Ta2Pb (I4/mmm), -3.6% biaxial strain in the (110) plane, other dimensions held; r2SCAN meta-GGA (remark: without LO-TO splitting); maximum zone-center phonon frequency (no LO-TO splitting): 187 1/cm
Ag2AuTlTiS4 (P-42m); r²SCAN+SOC (remark: doubtful: it includes the strain energy of another functional's geometry); excess enthalpy over a mechanical mixture of P4̄3m Ag₃TlTiS₄ and P4̄3m Au₃TlTiS₄: -0.395 meV per atom
B₄AsBi₃ (No. 121); DFT-LDA; calculated VBM–CBM gap: 0.6 eV
PbOsF₆ (No. 148); DFT (PBEsol); average DOS within approximately ±0.2 eV of the Fermi level: 0.886 states/eV per atom; spin polarization near the Fermi level: -100 %